DFT results

compound, system, functional, remark, quadrupole coupling C_Q of ⁶⁷Zn [MHz]
amorphous InGaZnO4 of low density (4.75 g/cm³), "Zn atom (bonded to 4 O at 1.90 to 2.16 Å) (the lower in coupling of 2 such), defect-free, quenched sample 1", LAK on r²SCAN geometries, such values missed their lab check; a learned potential made the glass, 26.9